{"compound": "L12 GaNi3", "measured": "a = 3.582 Å (ordered Cu3Au type)", "method": "DFT (PBE)", "lattice constant a [Å]": 3.585}
{"compound": "Al3SbAs2", "space_group": "Imm2", "system": "S substituting for Sb, 1 in 5", "method": "DFT (PBEsol)", "lattice constant a [Å]": 4.090, "lattice constant b [Å]": 12.34, "lattice constant c [Å]": 5.768, "mean distance from the doped site to its 4 nearest neighbours [Å]": 2.468, "change in volume per atom [%]": -2.569}
{"compound": "Pb5CdTe6", "space_group": "C2/m", "method": "r2SCAN meta-GGA", "lattice constant a [Å]": 7.923, "lattice constant b [Å]": 13.70, "lattice constant c [Å]": 7.946, "density [g/cm³]": 7.833, "mean distance to the nearest neighbour [Å]": 3.161, "mean distance from Cd to its 6 nearest neighbours [Å]": 3.111}
{"compound": "CdMgO6Sn2", "space_group": "R3, rhombohedral", "system": "Al_Sn center (site 1 of 2), dopant: Al, 25%", "method": "DFT (PBEsol)", "lattice constant a [Å]": 5.305, "lattice constant c [Å]": 14.31, "mean distance from the doped site to its 6 nearest neighbours [Å]": 1.957, "change in volume per atom [%]": -4.166}
{"compound": "MoPt2-type Pt2W", "method": "DFT (PBEsol)", "lattice constant a [Å]": 2.760, "lattice constant b [Å]": 3.938, "lattice constant c [Å]": 8.264}
{"compound": "GeN4Si2", "space_group": "Cc, monoclinic", "system": "B_Ge center, 1 of 4 replaced", "method": "DFT (PBEsol)", "lattice constant a [Å]": 6.468, "lattice constant b [Å]": 9.184, "lattice constant c [Å]": 5.618, "mean distance from the doped site to its 4 nearest neighbours [Å]": 1.592, "change in volume per atom [%]": -3.973}
{"compound": "Al2GaIn2N5", "space_group": "R3m, rhombohedral", "system": "Ge_In center (site 2 of 2), 1 of 6 replaced", "method": "DFT (PBEsol)", "lattice constant a [Å]": 3.263, "lattice constant c [Å]": 40.30, "mean distance from the doped site to its 4 nearest neighbours [Å]": 1.885, "change in volume per atom [%]": -1.548}
{"compound": "R8 Si", "measured": "Si (cubic, Fd-3m): density = 2.33 g/cm³ (298 K)", "method": "DFT (PBE)", "lattice constant a [Å]": 9.446, "lattice constant c [Å]": 5.657, "density [g/cm³]": 2.561, "mean distance to the nearest neighbour [Å]": 2.365, "shortest distance between two atoms other than H [Å]": 2.360}